r²SCAN predicts that intermetallic BaPdZnIn in No. 160 has a bare intraband plasma frequency ħω_p of 4.28 eV, an unscreened plasma energy (minimum over polarisation directions) of 2.17 eV, a lowest bulk plasmon energy of 2.85 eV, a width of the transparent region above the plasmon frequency of 0.00 eV, a −Re(ε)/Im(ε) at a wavelength of 633 nm of 0.88 and a solar absorptance of an opaque sample of 39 %.

r²SCAN gives intermetallic YGaAl in No. 62 a bare intraband plasma frequency ħω_p of 3.42 eV, an unscreened plasma energy (minimum over polarisation directions) of 2.98 eV, a lowest bulk plasmon energy of 14.30 eV, a solar absorptance of an opaque sample of 44 %, a luminous transmittance of a 10 nm thick film of 21 % and a spectral width of the indefinite-permittivity range of 0.00 eV.